| Compound | Symmetry | System | Method | Remark | Energy of substitution [eV] |
|---|---|---|---|---|---|
| In3N6Sc2Y | #25 | Cd_In (site 1 of 3), 1 in 6 | MACE-MPA-0 (machine-learned potential) | - | 0.9 |
| MoN5Ta2W2 | #187 | Hf_Ta, 1 in 8 | MS-PBEl | doubtful: it includes the strain energy of another functional's geometry | -1.4 |
| BaNb7O9 | #123 | Ga_Nb (site 3 of 3), 1 in 14 | r2SCAN meta-GGA | - | 2.4 |
| ScSe2Y | #123 | Te_Se (next to 2 Sc and 4 Y), 1 in 16 | HSE06 hybrid DFT | - | 1.2 |
| Pd5SiY | #123 | Cu_Pd (12-fold site), 1 in 20 | r²SCAN+rVV10 | - | 1.2 |
| Ba2BiNbO6 | #15 | Ca_Ba (site 2 of 2), 1 in 8 | DFT (PBEsol) | - | 0.2 |
| AgLa5 | #123 | Cd_Ag, 1 in 4 | PET-MAD-S 1.6 (machine-learned potential) | doubtful: it relaxed to a cell whose proportions differ from the given one's by over 8% | -0.2 |
| HfSe2Te2Zr | #164 | Sb_Se (next to 3 Hf), 1 in 16 | r²SCAN+D3(BJ) | - | 2.4 |